Simulation summary

Q: What does PBEsol give for InAl4PSb4 [I-4] (remark: without LO-TO splitting)?
A: The highest phonon wavenumber at q = 0 (without LO–TO splitting) is 386 cm⁻¹.

Q: What does M06-2X give for Rb2CN2 [C2/m]?
A: The computed maximum bandgap in the neighbourhood of the Fermi energy is 6.072 eV and the computed HOMO-LUMO gap is 6.072 eV.

Q: What does HSE06 give for WAlO4 [P-3m1]?
A: The D_calc is 4.878 g cm⁻³, the avg. NN distance rNN is 1.863 Å, the a-axis length is 5.591 Å, the cell parameter along the c axis is 6.912 Å and the average bond length from Al to its 6 closest atoms is 2.343 Å.
As measured, WAlO4 (C2/m) has a density of 7.69 g/cm³ (single crystal).

Q: What does r²SCAN+rVV10 give for the (100) surface of PtGaSi [P4/nmm] (10.3 Å film) (remark: doubtful)?
A: The D(E) averaged from about 0.2 eV below to about 0.2 eV above EF is 0.394 states/eV per atom.

Q: What does PBEsol give for Na3Li2SbO5 [Cm]?
A: The formation enthalpy is -1.71 eV/atom.

Q: What does LDA give for a (0001)-oriented surface of hexagonal UPt3 (5.0 Å film)?
A: The vacuum work function is 4.76 eV.

Task: estimate the PET-OMat-S (machine-learned potential) result for a neutral As self-interstitial (As_i) in InAl5PAs5 [P3m1] (48-atom cell, from the pure elements).
Answer: formation energy E_f 2.64 eV

Task: estimate the r²SCAN result for HfZrGe2O8 [P-1].
Answer: formation enthalpy -2.76 eV/atom